DFT results

compound & symmetry & system & theory & work function [eV] \\
\hline
Ag$_3$LiMg & P2$_1$/m, monoclinic & (112) face & DFT-r2SCAN & 3.9 \\
GaMnNi$_3$ & C2/c, monoclinic & (110) face & DFT-r2SCAN & 4.5 \\